At the PBE level, VCoSi (F-43m, cubic) ([001] axis strained uniaxially by +3%) (remark: doubtful) shows an ε<sub>s</sub> of 44.6. According to PBE, AlBNP (P3m1, trigonal) (-3% biaxial strain parallel to (0001), zero out-of-plane strain) has an ε<sub>s</sub> of 10.0. Experimentally, SiC (P63mc) has a static permittivity of 10 (6H, 300 K). At the PBE level, 6H-SiC (P63mc (form 2) before relaxation) shows an ε<sub>s</sub> of 10.5. At the PBEsol level, YAl3N4 (Cm) shows an ε<sub>s</sub> of 10.8.